Cd2Zn3S2Se3 [Imm2] | r2SCAN | θ$_{D}$ from the mean sound velocity: 249.3 K
orthorhombic Ru$_{2}$PdNi$_{3}$GeSi$_{2}$ [Ama2], under an applied pressure of 6 GPa | PET-OMat-S (machine-learned potential) | cell volume per atom: 12.3 Å^3/atom